With HSE06-D3(BJ)//r2SCAN+rVV10, we obtain for the etch step Cl2(g) → Cl (held as an anion, near the surface but with no covalent bond to it) + Cl (on a further Ge and a further Si), with the surface's Ge-Si parted (the first reaction of Cl2 near the Si-Ge back bond of (*Ge)2(*GeCl)SiCl) on Si0.5Ge0.5(100)-(2×1), with one Cl on each dimer atom (near the site: one Ge that starts bonded to Si at 2.38, Ge at 2.44, Ge at 2.44 and Ge at 2.45 Å, 1.22 nm² cell) (remark: r2SCAN+rVV10 missed its lab check on barriers; another bond may react more easily; one random arrangement of the alloy) a barrier height ΔE‡ above the adsorbed pre-reaction complex of 0.69 eV, a saddle-point energy relative to the separated-reactant asymptote of 0.48 eV, a ΔE‡_rev of 0.54 eV and a largest energy rise from any state to a later one on the reaction profile (overall barrier) of 0.69 eV.